{"compound": "AlH3Cl(a) → AlH2Cl(a) + H(a) on IrAl(110)-Al/Ir", "method": "optB88-vdW//rev-vdW-DF2", "remark": "this method puts whole depositions too far uphill; a bond is so stretched that an adsorbate may be little more than its pieces", "reaction energy for separately adsorbed reactants and products [eV]": -0.52}
{"compound": "the reaction CH3Br* → CH3* + Br* on Al-terminated Al3Ti(110)", "method": "r²SCAN+rVV10//rev-vdW-DF2", "remark": "not checked against measurements", "reaction energy for separately adsorbed reactants and products [eV]": -1.47}
{"compound": "breakdown of RuCl(CO)2 already adsorbed on ruthenium (0001) into RuCl(CO)* and CO*", "method": "r²SCAN+rVV10//rev-vdW-DF2", "remark": "this method puts whole depositions too far uphill", "reaction energy for separately adsorbed reactants and products [eV]": -0.48}
{"compound": "Cu2O(100) surface bearing 5.6 bridging OH groups per nm², representing the native oxide of copper", "system": "reaction AcOH → OAc* + H* (by O-H scission; AcOH = acetic acid), in-plane cell area 1.43 nm²", "method": "r²SCAN+rVV10", "remark": "not checked against measurements", "energy of the adsorbed products relative to the separated reactants [eV]": -0.54}